DFT results

1. KLaHf$_2$O$_6$ (I$\bar{4}$2m): DFT-r2SCAN (remark: doubtful) average volume per atom 13.5 Å³/atom
2. MgCd$_2$CoO$_4$ (Cm), uniaxial strain ∥ [001]: -4.5%: DFT-PBEsol longest Cd bond length in the first coordination shell 2.243 Å, mean strain normal to the load axis 2.027 %